At the r2SCAN+rVV10 level, (0001)-oriented wurtzite Al₀.₆₇Sc₀.₃₃N between short-circuited titanium-terminated TiN(111) electrodes (8 cation planes thick, ordered alloy with zigzag chains of the rarer cation, rock-salt TiN strained to fit the film, abrupt single-domain model, with W in place of the metal of the electrode's first plane at its top interface, polarized toward the top interface) (remark: the same calculation in HSE06 missed its lab check; the electrode is strained by up to 5.6%; an electrode reconstructed) shows an electron SBH at the interface on the tail side of the polarization vector of 0.69 eV, a Φ_n (P pointing toward the interface) of 1.45 eV, a depth of the valence-band maximum below the electrode Fermi level (P away from the interface) of 2.67 eV and a hole barrier height for polarization directed toward the interface of 1.91 eV. At the LDA on r2SCAN+rVV10 geometries level, a shorted capacitor of wurtzite Al0.67Sc0.33N (0001) between Pt(111) electrodes (8 cation planes thick, ordered alloy with zigzag chains of the rarer cation, fcc Pt strained to fit the film, abrupt single-domain model, with Ru in place of the metal of the electrode's first plane at its top interface, polarized away from the top interface) (remark: the same calculation in HSE06 missed its lab check; an electrode reconstructed) shows an electron SBH at the interface on the tail side of the polarization vector of 1.28 eV, a Φ_n (P pointing toward the interface) of 1.85 eV, a depth of the valence-band maximum below the electrode Fermi level (P away from the interface) of 1.54 eV and a hole barrier height for polarization directed toward the interface of 0.97 eV. At the r2SCAN+rVV10 level, a shorted capacitor of polar (Pca21) Hf0.5Zr0.5O2 (001) on Ti-ended TiN(111) and under RuAl(110) (8 cation planes thick, ordered alloy, rock-salt TiN and CsCl-type RuAl strained to fit the film, abrupt single-domain model, polarization counted from cubic fluorite, polarized toward the top interface) (remark: the same calculation in HSE06 missed its lab check) shows an electron SBH at the interface on the tail side of the polarization vector of 1.02 eV, a Φ_n (P pointing toward the interface) of 1.84 eV, a depth of the valence-band maximum below the electrode Fermi level (P away from the interface) of 3.61 eV and a hole barrier height for polarization directed toward the interface of 2.80 eV. According to HSE06 band edges on the r2SCAN+rVV10 line-up, a short-circuited Pt(111)/wurtzite AlN(0001)/Pt(111) capacitor (8 cation planes thick, fcc Pt strained to fit the film, single domain, with 1/3 O added for each outermost cation at its top interface, polarized toward the top interface) (remark: this method missed its lab check; an electrode reconstructed; an interface reacted) has an electron SBH at the interface on the tail side of the polarization vector of 3.54 eV, a Φ_n (P pointing toward the interface) of 2.23 eV, a depth of the valence-band maximum below the electrode Fermi level (P away from the interface) of 2.09 eV and a hole barrier height for polarization directed toward the interface of 3.40 eV. At the RPBE on r2SCAN+rVV10 geometries level, a shorted capacitor of monoclinic (P21/c) Hf0.5Zr0.5O2 (001) between Ta-ended TaN(111) electrodes (8 cation planes thick, ordered alloy, clamped to the polar phase's lattice, twofold axis a along the polar phase's long axis, rock-salt TaN strained to fit the film, abrupt single-domain model) (remark: the same calculation in HSE06 missed its lab check) shows a Schottky barrier for electrons, averaged over the two electrodes of 0.35 eV and a two-interface average hole barrier Φ_h of 3.59 eV. According to HSE06 band edges on the r2SCAN+rVV10 line-up, the Ru/o-ZrO₂/Ru stack in short circuit ((111)-oriented Pca2_1 film, (0001)-oriented metal) (6 cation planes thick, hcp Ru strained to fit the film, abrupt single-domain model, polarization counted from cubic fluorite, with 1/2 O added and 1/2 H added for each outermost cation at its top interface, polarized toward the top interface) (remark: this method missed its lab check) has an electron SBH at the interface on the tail side of the polarization vector of 2.11 eV, a Φ_n (P pointing toward the interface) of 2.72 eV, a depth of the valence-band maximum below the electrode Fermi level (P away from the interface) of 3.42 eV and a hole barrier height for polarization directed toward the interface of 2.82 eV. At the spin-polarized r2SCAN+rVV10 on geometries relaxed without spin level, a short-circuited RuAl(110)/Hf₀.₅Zr₀.₅O₂(001)/RuAl(110) capacitor with a ferroelectric Pca2_1 film (8 cation planes thick, ordered alloy, CsCl-type RuAl strained to fit the film, abrupt single-domain model, polarization counted from cubic fluorite, with 1/2 O removed for each outermost cation at its top interface, polarized toward the top interface) (remark: the same calculation in HSE06 missed its lab check) shows an electron SBH at the interface on the tail side of the polarization vector of 1.66 eV, a Φ_n (P pointing toward the interface) of 1.64 eV, a depth of the valence-band maximum below the electrode Fermi level (P away from the interface) of 2.96 eV and a hole barrier height for polarization directed toward the interface of 2.98 eV. At the RPBE on r2SCAN+rVV10 geometries level, a shorted capacitor of tetragonal (P4mm) BaTiO3 (001) on SrO-ended SrRuO3(001) and under Pt(001) (17 cation planes thick, ending in TiO2, cubic perovskite SrRuO3 and fcc Pt strained to fit the film, abrupt single-domain model, polarized away from the top interface, reached by spontaneous reversal from the opposite polarity) (remark: the same calculation in HSE06 missed its lab check; sensitive to spin; a band edge is near the Fermi level in r2SCAN+rVV10, so carriers may spill into the film) shows an electron SBH at the interface on the tail side of the polarization vector of 0.31 eV, a Φ_n (P pointing toward the interface) of 0.07 eV, a depth of the valence-band maximum below the electrode Fermi level (P away from the interface) of 1.60 eV and a hole barrier height for polarization directed toward the interface of 1.84 eV. According to r2SCAN+rVV10, a short-circuited NiAl(110)/ZrO₂(001)/NiAl(110) capacitor with a ferroelectric Pca2_1 film (8 cation planes thick, CsCl-type NiAl strained to fit the film, abrupt single-domain model, polarization counted from cubic fluorite) (remark: the same calculation in HSE06 missed its lab check; the electrode is strained by up to 7.8%; an electrode reconstructed) has a Φ_n (P pointing toward the interface) of 1.18 eV. At the PBEsol on r2SCAN+rVV10 geometries level, a shorted capacitor of polar (Pca21) HfO2 (001) between Ti-ended TiN(111) electrodes (8 cation planes thick, rock-salt TiN strained to fit the film, abrupt single-domain model, polarization counted from cubic fluorite, with 1/2 O removed and 1/2 N added for each outermost cation at its top interface, polarized away from the top interface) (remark: the same calculation in HSE06 missed its lab check) shows an electron SBH at the interface on the tail side of the polarization vector of 1.35 eV, a Φ_n (P pointing toward the interface) of 1.11 eV, a depth of the valence-band maximum below the electrode Fermi level (P away from the interface) of 3.03 eV and a hole barrier height for polarization directed toward the interface of 3.27 eV. According to TASK on r2SCAN+rVV10 geometries, the Mo/o-HfO₂/Mo stack in short circuit ((001)-oriented Pca2_1 film, (110)-oriented metal) (8 cation planes thick, bcc Mo strained to fit the film, abrupt single-domain model, polarization counted from cubic fluorite, with 1/2 O added and 1/2 H added for each outermost cation at its top interface, polarized toward the top interface) (remark: the same calculation in HSE06 missed its lab check) has an electron SBH at the interface on the tail side of the polarization vector of 2.32 eV, a Φ_n (P pointing toward the interface) of 2.17 eV, a depth of the valence-band maximum below the electrode Fermi level (P away from the interface) of 3.51 eV and a hole barrier height for polarization directed toward the interface of 3.66 eV. At the LDA on r2SCAN+rVV10 geometries level, a shorted capacitor of wurtzite AlN (0001) between Ru(0001) electrodes (8 cation planes thick, hcp Ru strained to fit the film, abrupt single-domain model, with 1 N added for each outermost cation at its top interface, polarized away from the top interface) (remark: the same calculation in HSE06 missed its lab check) shows an electron SBH at the interface on the tail side of the polarization vector of 2.87 eV, a Φ_n (P pointing toward the interface) of 2.80 eV, a depth of the valence-band maximum below the electrode Fermi level (P away from the interface) of 1.45 eV and a hole barrier height for polarization directed toward the interface of 1.51 eV.